Simulation summary

## Ta2Ir8Si (space group P4/mmm)
r²SCAN results
density: 19.63 g/cm³
cohesive energy: 7.74 eV/atom
states at Fermi level: 0.511 per eV per atom

## ZrIrPt2 (space group #123)
r²SCAN results
density: 17.54 g/cm³
energy above competing phases: 29 meV/atom
cohesive energy: 7.03 eV/atom
states at Fermi level: 0.67 per eV per atom

## Sr8HgSn7O24 (space group #2), no spin
r2SCANh results
density: 6.60 g/cm³

## CeZrAs2 (space group #166)
r²SCAN results
density: 6.70 g/cm³
energy above competing phases: 22 meV/atom
cohesive energy: 5.37 eV/atom
states at Fermi level: 0.70 per eV per atom

## Ca10(O2)(PO4)6 (space group #174), no spin
r²SCAN results
density: 3.13 g/cm³
cohesive energy: 5.81 eV/atom

## Rb2Sn2O3 (space group #199)
r²SCAN results
density: 4.65 g/cm³
energy above competing phases: -62 meV/atom
cohesive energy: 3.91 eV/atom

## Co15Ni3Pb (space group #147)
r²SCAN results
density: 9.14 g/cm³
energy above competing phases: 69 meV/atom
cohesive energy: 4.56 eV/atom
states at Fermi level: 0.82 per eV per atom

## Co4Ni4PtAl (space group #65)
r²SCAN results
density: 10.11 g/cm³
cohesive energy: 4.89 eV/atom
states at Fermi level: 0.65 per eV per atom